DFT results

At the DFT-PBEsol level, uranium arsenide [Pm-3m] shows an elastic constant C12 of 76.37 GPa, an elastic constant C44 of 22.45 GPa, a largest spin moment on one atom of 2.171 μB, a Poisson's ratio (Hill average) of 0.370, a longitudinal speed of sound in a polycrystal of 3.473 km/s and a transverse speed of sound in a polycrystal of 1.578 km/s. Experiment gives UAs (rock-salt, Fm-3m) an ordered moment of 1.93 μB (for U, antiferromagnetic phase between 66 and 128 K, neutron diffraction).
At the DFT-PBEsol level, CeFe2Al3 [P6/mmm] (remark: not the ground state) shows an elastic constant C12 of 71.21 GPa, an elastic constant C13 of 53.03 GPa, an elastic constant C33 of 167.1 GPa, an elastic constant C44 of 82.85 GPa, a Poisson's ratio (Hill average) of 0.229 and a longitudinal speed of sound in a polycrystal of 5.566 km/s.
According to DFT-PBEsol, Co2Ag [I4/mmm] has an elastic constant C12 of 91.15 GPa, an elastic constant C13 of 144.4 GPa, an elastic constant C33 of 212.0 GPa, an elastic constant C44 of 94.22 GPa, a largest spin moment on one atom of 1.620 μB and a Poisson's ratio (Hill average) of 0.315.
According to DFT-PBEsol, FeCoAl [I4mm] has an elastic constant C12 of 109.5 GPa, an elastic constant C13 of 158.3 GPa, an elastic constant C33 of 236.0 GPa, an elastic constant C44 of 151.9 GPa, a largest spin moment on one atom of 2.054 μB and a magnetocrystalline anisotropy (positive for an easy axis) of 0.098 meV/atom.
According to DFT-PBEsol, ScIrCoSi [F-43m] has an elastic constant C12 of 165.4 GPa, an elastic constant C44 of 80.99 GPa, a largest spin moment on one atom of 0.917 μB, a Poisson's ratio (Hill average) of 0.343, a longitudinal speed of sound in a polycrystal of 5.493 km/s and a transverse speed of sound in a polycrystal of 2.684 km/s.
According to DFT (LDA), Rh2CoSi [I4/mmm] has an elastic constant C12 of 221.9 GPa, an elastic constant C13 of 237.9 GPa, an elastic constant C33 of 365.8 GPa, an elastic constant C44 of 143.1 GPa, a largest spin moment on one atom of 1.403 μB and a magnetocrystalline anisotropy (positive for an easy axis) of -0.179 meV/atom.
At the DFT-r2SCAN level, Ni2Au [P-3m1] shows an elastic constant C12 of 164.3 GPa, an elastic constant C13 of 120.9 GPa, an elastic constant C33 of 271.4 GPa, an elastic constant C44 of 60.48 GPa, a largest spin moment on one atom of 0.731 μB and a Poisson's ratio (Hill average) of 0.360.
At the SOGGA11 level, Fe2CrMn [Fm-3m] shows an elastic constant C12 of 145.2 GPa, an elastic constant C44 of 115.7 GPa, a largest spin moment on one atom of 2.257 μB, a Poisson's ratio (Hill average) of 0.307, a longitudinal speed of sound in a polycrystal of 5.996 km/s and a transverse speed of sound in a polycrystal of 3.164 km/s.
At the DFT-PBEsol level, TiTaFeRh [F-43m] shows an elastic constant C12 of 192.8 GPa, an elastic constant C44 of 64.41 GPa, a largest spin moment on one atom of 1.301 μB, a Poisson's ratio (Hill average) of 0.392, a longitudinal speed of sound in a polycrystal of 5.011 km/s and a transverse speed of sound in a polycrystal of 2.108 km/s.
At the DFT-r2SCAN level, VCo2Ga [Fm-3m] shows an elastic constant C12 of 166.6 GPa, an elastic constant C44 of 149.9 GPa, a largest spin moment on one atom of 1.112 μB, a Poisson's ratio (Hill average) of 0.281, a longitudinal speed of sound in a polycrystal of 6.473 km/s and a transverse speed of sound in a polycrystal of 3.572 km/s.
According to DFT-PBEsol, CsCl-type RhMn has an elastic constant C12 of 164.2 GPa, an elastic constant C44 of 124.7 GPa, a largest spin moment on one atom of 3.312 μB, a Poisson's ratio (Hill average) of 0.301, a longitudinal speed of sound in a polycrystal of 5.846 km/s and a transverse speed of sound in a polycrystal of 3.122 km/s. When RhMn (tetragonal CuAu (L1_0) type, P4/mmm) is measured, the ordered moment is 2.3 μB (for Mn, 77 K, neutron diffraction).
According to DFT-PBEsol, MgMnIrPt [F-43m] (remark: not the ground state) has an elastic constant C12 of 158.8 GPa, an elastic constant C44 of 122.8 GPa, a largest spin moment on one atom of 3.466 μB, a Poisson's ratio (Hill average) of 0.317, a longitudinal speed of sound in a polycrystal of 4.588 km/s and a transverse speed of sound in a polycrystal of 2.376 km/s.